Computed values

| crystal | space group | case | method | density of states within about 0.2 eV of the Fermi level [states/eV per atom] |
|---|---|---|---|---|
| ZnLaCa(110) surface | I4mm, tetragonal | 12.7 Å thick | r²SCAN+SOC | 0.953 |